Simulation summary

* (101) surface of α-cristobalite SiO₂ with 4.9 Q³ silanols/nm², band of the bend of CH bonded to two C and Hf (mixed with the bend of OH bonded to Si; skeletal bend at CH bonded to two C and Hf; the 5th highest in wavenumber of 5 such; 9 modes per cell) at the reacting site after the step O-Hf(C5H5)2Cl* + H2O → O-Hf(C5H5)2(OH)* + HCl (earlier: HfCp2Cl2 binds at O-H and loses Cl as HCl), cell covering 1.6 square nanometres: r2SCAN+rVV10 (remark: such values missed their lab check in r2SCAN+rVV10; the product may have lower forms) harmonic wavenumber of the lowest mode in the band 808 cm-1, maximum harmonic wavenumber among the band's modes 869 cm-1, harmonic frequency (E ⊥ surface) 849 cm-1, harmonic frequency for in-plane polarization 839 cm-1
* monoclinic HfO₂(1̄11) fluorinated to 18.3 F atoms/nm², C atom (bonded to O and 2 C) of intact adsorbed acetone, areal coverage of 0.76 per square nanometer: HSE06 ΔSCF on r2SCAN+rVV10 geometries (remark: not checked against measurements; the surface is metastable, as it has a lower form; a bond of the surface opens; less sure, as electrons probably drifted into a level that the hole pulls down) core-level C 1s binding-energy shift (relative to C bonded to O and 2 C in gaseous acetone) 1.54 eV